* monoclinic Dy$_{2}$O$_{3}$: a photodiode's simulation (drift-diffusion, with HSE06's gap and AMSET on r²SCAN's bands) photodiode bandwidth 1.08 GHz, bandwidth-efficiency product 0.36 GHz, saturation current density 919.1 A/cm², quantum efficiency at 213 nm 33 %
* Ba$_{5}$Bi$_{2}$O$_{2}$ (space group Cc, #9), wavelength: 850, thickness: 1500, diameter: 30, bias: 3, gap: HSE06, bands: hse06: a photodiode's simulation (drift-diffusion, with HSE06's gap and carriers and r²SCAN+rVV10's spectrum) photodiode bandwidth 4.20 GHz, quantum efficiency at 850 nm 100 %, bandwidth-efficiency product 4.20 GHz, saturation current density 432.8 A/cm²
* Bi$_{3}$InS$_{6}$ (space group R3m, #160): a photodiode's simulation (drift-diffusion, with HSE06's gap and carriers and r²SCAN+rVV10's spectrum) photodiode bandwidth 2.79 GHz, bandwidth-efficiency product 1.11 GHz, saturation current density 1090.2 A/cm², quantum efficiency at 980 nm 40 %
* Zn$_{3}$MoN$_{4}$ (space group Pmn2$_{1}$, #31): a photodiode's simulation (drift-diffusion, with HSE06's gap and AMSET on r²SCAN's bands) (remark: for evenly absorbed light, since the calculation absorbs none) photodiode bandwidth 1.60 GHz, saturation current density 401.1 A/cm²
* Ce$_{3}$GeO$_{8}$ (space group I$\bar{4}$2m, #121): a photodiode's simulation (drift-diffusion, with HSE06's gap and AMSET on r²SCAN's bands) photodiode bandwidth 0.45 GHz, bandwidth-efficiency product 0.45 GHz, saturation current density 74.1 A/cm², quantum efficiency at 193 nm 100 %
* CaGeO$_{3}$ wollastonite (space group P$\bar{1}$, #2): a photodiode's simulation (drift-diffusion, with HSE06's gap and AMSET on r²SCAN's bands) photodiode bandwidth 3.87 GHz, bandwidth-efficiency product 3.87 GHz, saturation current density 251.5 A/cm², quantum efficiency at 193 nm 100 %
* BaY$_{2}$Si$_{3}$O$_{10}$ (space group P2$_{1}$/m, #11): a photodiode's simulation (drift-diffusion, with HSE06's gap and AMSET on r²SCAN's bands) (remark: for evenly absorbed light, since the calculation absorbs none) photodiode bandwidth 0.11 GHz, saturation current density 30.5 A/cm²
* Ag2BeSiSe4 (space group I-4): a photodiode's simulation (drift-diffusion, with HSE06's gap and carriers and r²SCAN's spectrum) (remark: for evenly absorbed light, since the calculation absorbs none) photodiode bandwidth 12.58 GHz, saturation current density 4471.7 A/cm²
* LiCa$_{2}$CuN$_{2}$ (space group P4$_{2}$/mnm, #136): a photodiode's simulation (drift-diffusion, with HSE06's gap and AMSET on r²SCAN's bands) photodiode bandwidth 1.27 GHz, bandwidth-efficiency product 1.27 GHz, saturation current density 81.3 A/cm², quantum efficiency at 355 nm 100 %
* InTeBr (space group P2$_{1}$/c, #14): a photodiode's simulation (drift-diffusion, with HSE06's gap and AMSET on r²SCAN's bands) (remark: for evenly absorbed light, since the calculation absorbs none) photodiode bandwidth 0.69 GHz, saturation current density 153.7 A/cm²
* BiSbS$_{3}$ (space group Pnma, #62), wavelength: 520, thickness: 2000, diameter: 20, bias: 3, gap: HSE06, bands: semilocal: a photodiode's simulation (drift-diffusion, with HSE06's gap and AMSET on r²SCAN's bands) photodiode bandwidth 1.92 GHz, quantum efficiency at 520 nm 100 %, bandwidth-efficiency product 1.92 GHz, saturation current density 582.6 A/cm²
* yellow-phase RbSnI$_{3}$ (space group Pnma, #62): a photodiode's simulation (drift-diffusion, with HSE06's gap and AMSET on r²SCAN's bands) (remark: for evenly absorbed light, since the calculation absorbs none) photodiode bandwidth 0.32 GHz, saturation current density 115.3 A/cm²
* AgCuCdSnS$_{4}$ (space group I$\bar{4}$, #82), wavelength: 850, thickness: 800, diameter: 10, bias: 2.8, gap: HSE06, bands: hse06, hole mobility: 16: a photodiode's simulation (drift-diffusion from r²SCAN and HSE06, with an input set by hand) (remark: with an input set by hand) photodiode bandwidth 37.06 GHz, quantum efficiency at 850 nm 98 %, bandwidth-efficiency product 36.47 GHz, saturation current density 8026.2 A/cm²
* ordered AgGaTe$_{0.5}$S$_{1.5}$ (space group C2, #5): a photodiode's simulation (drift-diffusion, with HSE06's gap and carriers and r²SCAN+rVV10's spectrum) (remark: for evenly absorbed light, since the calculation absorbs none) photodiode bandwidth 16.03 GHz, saturation current density 5068.8 A/cm²
* high-temperature GeSe$_{2}$: a photodiode's simulation (drift-diffusion, with HSE06's gap and AMSET on r²SCAN's bands) photodiode bandwidth 1.00 GHz, bandwidth-efficiency product 1.00 GHz, saturation current density 38.3 A/cm², quantum efficiency at 355 nm 100 %
* Dy$_{3}$GaO$_{6}$ (space group Cmc2$_{1}$, #36): a photodiode's simulation (drift-diffusion, with HSE06's gap and AMSET on r²SCAN's bands) photodiode bandwidth 9.57 GHz, bandwidth-efficiency product 9.49 GHz, saturation current density 2266.2 A/cm², quantum efficiency at 213 nm 99 %
* ordered Mg$_{0.5}$Zn$_{0.5}$O (space group Pmc2$_{1}$, #26): a photodiode's simulation (drift-diffusion, with HSE06's gap and AMSET on r²SCAN's bands) photodiode bandwidth 8.80 GHz, bandwidth-efficiency product 8.80 GHz, saturation current density 380.9 A/cm², quantum efficiency at 193 nm 100 %
* ruarsite (RuAsS) (space group P21/c): a photodiode's simulation (drift-diffusion, with HSE06's gap and AMSET on r²SCAN's bands) (remark: for evenly absorbed light, since the calculation absorbs none) photodiode bandwidth 2.87 GHz, saturation current density 1093.7 A/cm²
* LuYO$_{3}$ (space group P6$_{3}$/mmc, #194): a photodiode's simulation (drift-diffusion, with HSE06's gap and AMSET on r²SCAN's bands) (remark: for evenly absorbed light, since the calculation absorbs none) photodiode bandwidth 2.03 GHz, saturation current density 1524.4 A/cm²
* Ba$_{2}$MgO$_{3}$ (space group C2/c, #15): a photodiode's simulation (drift-diffusion, with HSE06's gap and AMSET on r²SCAN's bands) photodiode bandwidth 1.41 GHz, bandwidth-efficiency product 1.41 GHz, saturation current density 331.4 A/cm², quantum efficiency at 213 nm 100 %
* Sb$_{2}$O(SO$_{4}$)$_{2}$ (space group P4$_{1}$2$_{1}$2, #92): a photodiode's simulation (drift-diffusion, with HSE06's gap and AMSET on r²SCAN's bands) (remark: for evenly absorbed light, since the calculation absorbs none) photodiode bandwidth 0.21 GHz, saturation current density 150.3 A/cm²
* BaSrMgTeO$_{6}$ (space group F$\bar{4}$3m, #216): a photodiode's simulation (drift-diffusion, with HSE06's gap and AMSET on r²SCAN's bands) photodiode bandwidth 7.34 GHz, bandwidth-efficiency product 7.34 GHz, saturation current density 1458.9 A/cm², quantum efficiency at 213 nm 100 %
* KCuHfS$_{3}$ (space group Cmcm, #63): a photodiode's simulation (drift-diffusion, with HSE06's gap and AMSET on r²SCAN's bands) photodiode bandwidth 3.28 GHz, bandwidth-efficiency product 2.1958 GHz, saturation current density 1830.0 A/cm²
* Te2Se (space group P63mc): a photodiode's simulation (drift-diffusion, with HSE06's gap and carriers and r²SCAN+rVV10's spectrum) photodiode bandwidth 6.38 GHz, bandwidth-efficiency product 6.38 GHz, saturation current density 2137.8 A/cm², quantum efficiency at 850 nm 100 %
* Cu2CdO4 (space group I41/a): a photodiode's simulation (drift-diffusion, with HSE06's gap and AMSET on r²SCAN+U's bands) photodiode bandwidth 0.54 GHz, bandwidth-efficiency product 0.33 GHz, saturation current density 150.9 A/cm², quantum efficiency at 670 nm 61 %
* PbBi$_{2}$Se$_{4}$ (space group R$\bar{3}$m, #166), wavelength: 780, thickness: 2500, diameter: 30, bias: 5, gap: HSE06, bands: semilocal, permittivity: 33.3: a photodiode's simulation (drift-diffusion from r²SCAN+rVV10 and HSE06, with an input set by hand) (remark: with an input set by hand) photodiode bandwidth 10.19 GHz, quantum efficiency at 780 nm 100 %, bandwidth-efficiency product 10.19 GHz, saturation current density 1369.1 A/cm²
* Ba$_{2}$P$_{2}$Se$_{6}$ (space group P2$_{1}$/c, #14): a photodiode's simulation (drift-diffusion, with HSE06's gap and AMSET on r²SCAN's bands) photodiode bandwidth 0.98 GHz, bandwidth-efficiency product 0.98 GHz, saturation current density 86.8 A/cm², quantum efficiency at 213 nm 100 %
* Ca$_{5}$PN$_{5}$ (space group Pbcm, #57), wavelength: 280, thickness: 2000, diameter: 50, bias: 3, gap: HSE06, bands: semilocal: a photodiode's simulation (drift-diffusion, with HSE06's gap and AMSET on r²SCAN's bands) photodiode bandwidth 1.71 GHz, quantum efficiency at 280 nm 100 %, bandwidth-efficiency product 1.71 GHz, saturation current density 233.7 A/cm²
* Sm$_{2}$Ge$_{2}$O$_{7}$ (space group C2/m, #12), wavelength: 193, thickness: 2000, diameter: 50, bias: 4.5, gap: HSE06, bands: semilocal, shift: -1.5: a photodiode's simulation (drift-diffusion from r²SCAN and HSE06, with an input set by hand) (remark: with an input set by hand) photodiode bandwidth 2.11 GHz, quantum efficiency at 193 nm 100 %, bandwidth-efficiency product 2.11 GHz, saturation current density 206.9 A/cm²
* Ba$_{3}$Si$_{2}$B$_{6}$O$_{16}$ (space group P$\bar{1}$, #2): a photodiode's simulation (drift-diffusion, with HSE06's gap and AMSET on r²SCAN's bands) (remark: for evenly absorbed light, since the calculation absorbs none) photodiode bandwidth 0.94 GHz, saturation current density 846.0 A/cm²
* Sc$_{2}$MoO$_{6}$ (space group P321, #150), wavelength: 248, thickness: 2000, diameter: 50, bias: 3, gap: HSE06, bands: semilocal: a photodiode's simulation (drift-diffusion, with HSE06's gap and AMSET on r²SCAN's bands) photodiode bandwidth 0.63 GHz, quantum efficiency at 248 nm 100 %, bandwidth-efficiency product 0.63 GHz, saturation current density 139.1 A/cm²
* KSb$_{2}$Se$_{4}$ (space group P$\bar{1}$, #2): a photodiode's simulation (drift-diffusion, with HSE06's gap and AMSET on r²SCAN's bands) (remark: for evenly absorbed light, since the calculation absorbs none) photodiode bandwidth 0.75 GHz, saturation current density 312.6 A/cm²